compound, space group, functional, remark, formation energy referenced to the Cc phases of CdZn2Te3 and CdMg2Te3 [meV atom⁻¹]
Cd2 Mg1 Te6 Zn3, No. 1, HSE06, doubtful: it includes the strain energy of another functional's geometry, 4.261